Calculated properties

| crystal | symmetry | case | theory | remark | eQV_zz/h for ⁶¹Ni [MHz] |
|---|---|---|---|---|---|
| anatase TiO2 | I41/amd | Ni on Ti's site, charge +2, spin 1, about C2 symmetry, nucleus: Ni with 6 O at 1.84 to 1.86 Å, part of the defect, 1.84 Å from the atom with the most spin | DD-PBE0 on HSE06 geometries | not checked against measurements; a lower, rearranged state exists | -16.3 |